DFT results

AuSnTe [Pca21]; r²SCAN+rVV10; calculated energy gap 0.00 eV